First-principles data

[optB86b-vdW on r2SCAN geometries] ZrSi2 in No. 63, osmium impurity atoms dissolved, Δμi ≤ 0 and vacancy E_f ≥ 0 as the only bounds on the rich limits, no limits from other compounds (remark: the same calculation in r2SCAN missed its lab check; this route is in doubt): equilibrium activation energy for diffusion by the Zr vacancy mechanism, relative to its most stable site (Zr-rich limit) = 10.29 eV, equilibrium Ea for Zr-vacancy-assisted diffusion from the ground-state site, Si-rich = 6.27 eV
[optB86b-vdW] a bilayer of HfSSe (Se-Hf-S from the bottom) on HfSe2 in AbC BcA stacking, sites lettered from the bottom, anions in capitals, strained to a common lattice (remark: not checked against measurements): dipole potential step (upper vacuum relative to lower vacuum) = 27.9 mV, interlayer shear frequency ωS in the rigid-layer model = 9.2 cm⁻¹, interlayer breathing mode of rigid layers = 27.3 cm⁻¹